mBEEF run on Ti2FePt (P4/mmm), (110)-oriented surface, film thickness 8.1 Å finished: D(E) averaged from about 0.2 eV below to about 0.2 eV above EF = 0.838 states/eV per atom
HISS run on Pt3Pd2Zn4 (P-3m1), (10-10)-oriented surface, film thickness 11.1 Å finished: D(E) averaged from about 0.2 eV below to about 0.2 eV above EF = 0.276 states/eV per atom
rVV10+SOC run on UTcC2 (Pnma), (001)-oriented surface, film thickness 5.5 Å finished: D(E) averaged from about 0.2 eV below to about 0.2 eV above EF = 1.539 states/eV per atom
DFT (LDA) run on Ti5Sb3 (I4/mcm), (101)-oriented surface, film thickness 4.8 Å finished: D(E) averaged from about 0.2 eV below to about 0.2 eV above EF = 1.267 states/eV per atom
DFT-HSE06 run on Ru4FeAl5 (P4/mmm), (110) surface, 4.2 Å film finished: D(E) averaged from about 0.2 eV below to about 0.2 eV above EF = 0.417 states/eV per atom, spin polarization near the Fermi level = -1.32 %, maximum site-projected spin moment = 2.864 μ_B
DFT-PBEsol run on BaCo2Si2 (I4/mmm), (100)-oriented surface, film thickness 7.8 Å finished: D(E) averaged from about 0.2 eV below to about 0.2 eV above EF = 0.994 states/eV per atom
vdW-DF-cx run on PtAuAg2 (Pmm2) finished: D(E) averaged from about 0.2 eV below to about 0.2 eV above EF = 0.352 states/eV per atom, Fermi velocity averaged over the Fermi surface = 8.029 10⁵ m/s
r2SCAN+SOC run on SrAu2Cu (R-3m), (11-20) surface, 11.1 Å film finished: D(E) averaged from about 0.2 eV below to about 0.2 eV above EF = 0.294 states/eV per atom
BEEF-vdW run on Nb2W6Mo3 (C2/m), (100)-oriented surface, film thickness 14.2 Å finished: D(E) averaged from about 0.2 eV below to about 0.2 eV above EF = 0.663 states/eV per atom
DFT-HSE06 run on Mg8La (I4/mmm) finished: D(E) averaged from about 0.2 eV below to about 0.2 eV above EF = 0.329 states/eV per atom
DFT-r2SCAN run on Mg5Rh6Bi, (010)-cut slab, around 13 Å thick, {110} surface in the parent cubic setting, substitutional Li on the outermost Mg sites finished: D(E) averaged from about 0.2 eV below to about 0.2 eV above EF = 0.598 states/eV per atom
DFT-r2SCAN run on CaCo2Sn2 (I4/mmm) finished: D(E) averaged from about 0.2 eV below to about 0.2 eV above EF = 0.489 states/eV per atom